First-principles data

PBEsol predicts that a copper dopant on a gallium site (site 2 of 3) in Ga7 Te10 (space group R32) (1 out of 14) has a substitution energy of 0.54 eV. r2SCAN+rVV10 gives an iodine dopant on a chlorine site in Ag1 Bi2 Cl1 Se3 (space group P21/m) (1 out of 4) (remark: doubtful: it includes the strain energy of another functional's geometry) a substitution energy of 0.91 eV. BLYP predicts that an antimony dopant on a germanium site (site 3 of 3) in Ge5 Sn1 Te6 (space group Pm) (1 out of 10) (remark: doubtful: it includes the strain energy of another functional's geometry) has a substitution energy of 0.73 eV. HSE06 predicts that a gallium dopant on a thallium site in pyrochlore Tl2Pt2O7 (1 out of 8) (remark: doubtful: it includes the strain energy of another functional's geometry) has a substitution energy of -2.16 eV.